We ran r2SCAN+rVV10 with HSE06 band edges on the Ni(001)/layered boron nitride-type BN(0001) interface and found that its n-SBH is 2.76 eV.